Q: What does HSE give for Ca2 O6 Pb1 Zr1 [C2/m, #12]?
A: The mean distance from Ca to its 12 nearest neighbours is 2.906 Å.